Calculated properties

PBEsol run on C15 LaAl₂ finished: density of states within about 0.4 eV of the Fermi level = 0.577 states/eV per atom
MEAM (force field) run on Mn8Co in I4/mmm, (101) surface, 9.4 Å film finished: surface energy = 1.6 J/m²